Calculated properties

At the LAK on r²SCAN geometries level, a Ga atom (neighbours O at 1.84, 1.85 and 1.85 Å; nearest metal Ga at 2.77 Å; 1.82 Å from the defect) at an O vacancy (charge +1; the missing O was bonded to 2 Ga and 1 Zn; nearest metals Ga at 1.6 Å, Ga at 1.8 Å, Zn at 2.0 Å, Zn at 3.1 Å and Ga at 3.7 Å) in amorphous InGaZnO4 of low density (5.24 g/cm³) (remark: a learned potential made the glass; this form is never the stable one in HSE06) shows a l = 0 component of the spin population in the atom's PAW augmentation sphere of 0.031 electrons, an α minus β p-electron population in the atom's PAW sphere of 0.064 electrons and an on-site d spin population (PAW sphere) of 0.019 electrons.